First-principles data

With transition-state theory on CCSD(T)//PBE0-D3(BJ) with Lindemann falloff, we obtain for the gas-phase reaction Al(N(CH3)2)(C2H5)2 → AlH(C2H5)2 + CH3NCH2 (remark: the same calculation in ωB97M-V missed its lab check on main-group rates; the saddle lies below the separated products) a log10 k (s⁻¹) at 300 °C in 100 Pa N2 of -2.1.